DFT results

Ge2As2S7 [Pba2]
functional: r²SCAN
net magnetization: 0.0 μB/atom

pentatitanium trisilicide [P6_3/mcm]
functional: r2SCAN, from the Fermi surface
mean intraband plasma frequency: 2.58 eV

Ag1 In2 La3 Se8 [I-42d]
functional: r2SCANh
net magnetization: 0.0 μB/atom

Be1 N3 O1 P1 Si1 [P2_1/m]
functional: r²SCAN
bulk modulus: 220 GPa

Pt2WO4 [C2/c]
functional: r²SCAN
density: 12.14 g/cm³
energy above the convex hull of competing phases: 64 meV atom⁻¹
atomization energy per atom: 5.79 eV atom⁻¹
Fermi-level density of states: 0.14 per eV per atom

Ti3TcO [P4/nmm]
functional: GGA-PBEsol
density: 6.66 g/cm³
energy above the convex hull of competing phases: 75 meV atom⁻¹
Fermi-level density of states: 0.83 per eV per atom

O14 Si4 Sr1 Ta2 [Pc]
functional: r²SCAN
calculated band gap Eg: 4.6 eV

As4 Ga2 In2 Te1 Zn1 [P1]
functional: G0W0@r2SCAN (with r2SCAN's spin-orbit coupling added)
calculated smallest direct gap from G0W0 with spin-orbit coupling: 0.94 eV
calculated ΔEg (direct minus fundamental, SOC-corrected G0W0): 0.00 eV

Ge2 Li3 Sn1 [Cmmm], (111) surface
functional: r2SCAN+rVV10
surface energy σ: 0.7 J/m^2

Ru1 Tc1 Y1 [Amm2], (211) surface
functional: r²SCAN
surface energy σ: 2.0 J/m^2

Be1 Sb2 Si1 [I-42d], carriers: holes
functional: a thermal average over PBEsol's bands (fitted to HSE06's, with spin-orbit coupling)
hole transport effective mass m*σ from HSE06 bands: 0.289 m_e

LaNiO2(O2) [P-1]
functional: r2SCAN+U
net magnetization: 0.0 μB/atom